Simulation summary

DFT-r2SCAN run on U2Mo3Si4 in P21/c finished: elastic stiffness constant C46 = 0.5 GPa